Zn2CoMnO4 (Pc, #7) | r2SCAN+U | energy gain ΔE of the spin-spiral (SS) state vs. the lowest collinear state: 0.6 meV per magnetic atom
Cu8Cr4Ge7O24 (P2/m, #10) | r2SCAN+U | energy gain ΔE of the spin-spiral (SS) state vs. the lowest collinear state: 0.0 meV per magnetic atom | deviation from collinearity of the nearest mutually rotated spins in the spin spiral: 0.00 ° | spin-spiral rotation angle per unit length: 0 ° per nm
Fe3Ge2 (P-6m2, #187) | r2SCAN | energy gain ΔE of the spin-spiral (SS) state vs. the lowest collinear state: 0.0 meV per magnetic atom | fractional lowering of the spin-twist energy by competing exchange: 35 % | deviation from collinearity of the nearest mutually rotated spins in the spin spiral: 0.00 ° | spin-spiral rotation angle per unit length: 0 ° per nm
ScTiOsO6 (P312, #149) | r2SCAN+U | energy gain ΔE of the spin-spiral (SS) state vs. the lowest collinear state: 2.3 meV per magnetic atom | spin-spiral rotation angle per unit length: 571 ° per nm | real-space periodicity of the spiral magnetic order: 6 Å | deviation from collinearity of the nearest mutually rotated spins in the spin spiral: 36 °